First-principles data

a-InGaZnO (In:Ga:Zn = 1:4:1), O atom (bonded to 1 In and 2 Ga at 1.79 to 2.18 Å), quenched sample no. 2, free of defects | LAK on r2SCAN geometries (remark: such values missed their lab check; a learned potential made the glass) | quadrupole coupling C_Q of ¹⁷O: 4.56 MHz
the gas-phase reaction CH3F → CHF + H2 | rev-vdW-DF2//ωB97M-V (remark: the same calculation in ωB97M-V missed its lab check on main-group barriers; the saddle lies below the separated products) | activation enthalpy at 298 K (one step): 378.0 kJ/mol
InGaZnO₄ (indium gallium zinc oxide) (P2/m), Ga(In), cation-ordered phase, lowest-total-energy configuration at each defect charge | r2SCAN (remark: not checked against measurements) | relaxation volume (charge 0): -7.2 Å³ | slope of the formation energy with tensile biaxial strain in the (001) plane (charge 0): 163 meV/% | slope of the formation energy with tensile strain under uniaxial stress along [100] (charge 0): 49 meV/%
gas-phase reaction AlEt3 + HF → AlEt2F + C2H6 | transition-state theory on ωB97M-V//PBE0-D3(BJ) (remark: not checked against measurements; the reactants first form a complex; the barrier from the reactants' complex may be much higher) | log10 of the rate per molecule in s⁻¹ under 100 Pa of the co-reactant (200 °C): 5.9 | log10 of the rate per molecule in s⁻¹ under 100 Pa of the co-reactant (300 °C): 5.4 | log10 of the rate per molecule in s⁻¹ under 100 Pa of the co-reactant (400 °C): 5.1